DFT results

SnB2S4 [Cccm] by r2SCAN shifted to the HSE06 gap → refractive index for 589 nm light polarised parallel to the a-axis 2.88, b-axis refractive index at 589 nm 3.07, real part of the refractive index for E ∥ c at 589 nm 3.02
Ti-W-Ir compound Ti3WIr2 [Cmmm] by r2SCAN → atomic volume 15.0 A^3/atom
Tl3W2Cl9 (thallium tungsten chloride) [P63/mmc] by r2SCAN+U+rVV10 → energy above the convex hull 0.0 meV atom⁻¹, mass per unit volume 5.91 g/cm^3
Ba3B6O11F2 [P21] by r2SCAN → 5p orbital population per Ba atom (occupied states) 5.9, centroid of the occupied Ba 5p PDOS (E_VBM = 0) -10.20 eV, 2p orbital population per B atom (occupied states) 1.1, centroid of the occupied B 2p PDOS (E_VBM = 0) -5.53 eV, 2p orbital population per O atom (occupied states) 5.0, centroid of the occupied O 2p PDOS (E_VBM = 0) -3.18 eV
half-Heusler yttrium platinum bismuthide by r2SCAN+rVV10 → solar-weighted absorptance of an optically thick sample 54 %, visible light transmittance of a 10 nm film 20 %, average interband dielectric loss factor ε″ over the 800–2500 nm band 11
CsVOCl4 [C2] by r2SCAN+rVV10 → 5p orbital population per Cs atom (occupied states) 6.0, centroid of the occupied Cs 5p PDOS (E_VBM = 0) -6.03 eV, 3d orbital population per V atom (occupied states) 3.1, centroid of the occupied V 3d PDOS (E_VBM = 0) -3.38 eV, 2p orbital population per O atom (occupied states) 4.4, centroid of the occupied O 2p PDOS (E_VBM = 0) -3.45 eV
Ag-Ga compound Ag5Ga [C2/m] by r2SCAN → volume-normalized absorption cross section of a small nanosphere in water (400–700 nm) 21 μm²/μm³, volume-normalized absorption cross section of a small nanosphere in water (700–1350 nm) 1.6 μm²/μm³
La-Pd-Au compound La6PdAu2 [P21/c] by r2SCAN → PDOS(EF) of lanthanum 5d orbitals per eV per atom of La 1.14, PDOS(EF) of lanthanum 4f orbitals per eV per atom of La 0.12, PDOS(EF) of palladium 4d orbitals per eV per atom of Pd 0.11, PDOS(EF) of gold 5d orbitals per eV per atom of Au 0.059